DFT results

[r²SCAN] triclinic TaNb2WO8 (space group P-1, triclinic), uniaxial [010] strain of -3%: volume = 11.4 Å³ per atom
[SevenNet-0 (machine-learned potential)] rhombohedral SnSi3 (space group R3m, rhombohedral), (0001) in-plane biaxial strain of +4.5%: energy relative to the unstrained cell = 32.60 meV/atom, mean in-plane stress, positive in tension = 4.608 GPa
[PBE+D3(BJ)] cubic Mg3ZnO4 (space group P-43m, cubic), (001) in-plane biaxial strain of -1%: energy relative to the unstrained cell = 1.219 meV/atom, mean in-plane stress, positive in tension = -1.003 GPa
[PBEsol] tetragonal CoCu2 (space group I4/mmm, tetragonal), (110) in-plane biaxial strain of +1%: strain normal to the (110) plane = -1.486 %